Calculated properties

compound, space group, theory, heat of formation [eV per atom]
Li₂RhGe (lithium rhodium germanide), "Fm3̄m, No. 225", r2SCAN, -0.26
BaAgTeBr, "P4/nmm, No. 129", r2SCAN+rVV10, -1.49
Hg₃Ge₃Si₅O₁₇, "P1, No. 1", r2SCAN, -2.20
chalcopyrite AgFeSe₂, -, r2SCAN, -0.32
olivine-type Mg₂SiSe₄, -, r2SCAN+rVV10, -1.08
PtHf₂Se₄S₂, "P3m1, No. 156", r2SCAN+D4, -1.27
TlLaO₂ (thallium lanthanum oxide), "R3̄m, No. 166", HSE06, -2.26
NiSc₂N₂ (nickel scandium nitride), "I4/mmm, No. 139", r2SCAN, -1.61
MgCuAs (magnesium copper arsenide), "Pnma, No. 62", r2SCAN, -0.43
delafossite copper scandium oxide, "R3̄m, No. 166", r2SCAN, -2.58
Li-Nb-Pd compound LiNbPd₆, "P4/mmm, No. 123", r2SCAN, -0.39
CsY(CO₃)₂, "R3̄m, No. 166", HSE06, -2.25
PtIn2I6, Fm-3m, r2SCAN+rVV10, -0.31
Nb₂MoAsTe₃, "P2₁/m, No. 11", r2SCAN+rVV10, -0.48
Ba4N2HCl, P-3m1, r2SCAN+rVV10, -1.20
Y₂MgTe₂Br₄, "C2/m, No. 12", r2SCAN, -1.80